Simulation summary

compound  space group  system  theory  remark  mean density of states in a window of roughly ±0.2 eV centred on E_F [states/eV per atom]
Zr2NbAg  -  film with its surfaces parallel to the (110) planes, ca. 7 Å thick, outermost silver exchanged for gold  r2SCAN  -  1.345
HfPd3  -  (0001) film, about 12 Å thick, with Ni for the outermost Pd  PBEsol  doubtful: the average over energy may be far from the value at the Fermi level itself, and can even change the other way  0.561
(101) PdTl2 surface  I4/mcm, No. 140  8.7 Å thick  r2SCAN+SOC  -  0.513
CuAl3  R-3m, No. 166  -  PBEsol  -  0.369